{"formula": "Ag2BiSbO2S2", "sg": "Imma", "xc": "r2SCAN+D4", "remark": "doubtful: it includes the strain energy of another functional's geometry", "formation energy referenced to the P4/nmm phases of AgBiOS and AgSbOS [meV per atom]": -16.51}